Simulation summary

We ran r2SCAN+rVV10 on Sn-doped Pbcn Hf0.5Zr0.5O2 (6.25 cat.% Sn) (epitaxially strained to the (001) plane of the polar phase at -2% biaxial strain, in its own lowest-energy orientation, single Hf15Zr15Sn2O64 SQS) and found that its effective coordination number of Sn is 5.9, its mean bond length of Sn is 2.060 Å, its effective coordination number of Hf is 5.8, its mean bond length of Hf is 2.075 Å, its effective coordination number of Zr is 5.8 and its mean bond length of Zr is 2.091 Å.